Calculated properties

Task: estimate the PBEsol on HSE06+D3(BJ) geometries result for an S vacancy (charge 0; 1.5 Å into the monolayer WS2 from the interface; nearest its centre are W at 2.4 Å, W at 2.4 Å and W at 2.4 Å) in a stack of single-layer WS2 with an amorphous HfO2 overlayer (remark: atoms' shifts narrowly missed their lab check; one small model of the interface).
Answer: initial-state ΔBE(W 4f) due to the defect (avg. of 3 atoms, 2.4 Å from defect center) 0.01 eV, defect-induced S 2p core-level binding-energy shift without final-state effects, for an individual atom 3.0 Å from the defect centre 0.01 eV, initial-state ΔBE(S 2p) due to the defect (avg. of 5 atoms, 3.1 Å from defect center) 0.02 eV, defect-induced S 2p core-level binding-energy shift without final-state effects, for an individual atom 3.2 Å from the defect centre -0.11 eV, defect-induced O 1s core-level binding-energy shift without final-state effects, for an individual atom 3.3 Å from the defect centre -0.03 eV and defect-induced O 1s core-level binding-energy shift without final-state effects, for an individual atom 3.7 Å from the defect centre -0.01 eV